Calculated properties

formula  symmetry  system  functional  result
tetragonal Ag1 Si2 Zr1  P4/nmm, tetragonal  -  PET-OMAD-S (machine-learned potential)  mean atomic volume 16.5 Å³ per atom
moncheite (PtTe2)  -  S dopant on a Te site (STe), sublattice concentration 1/18  DFT-r2SCAN  electronic DOS in a window of about ±0.4 eV centered on the Fermi energy 0.354 states/eV per atom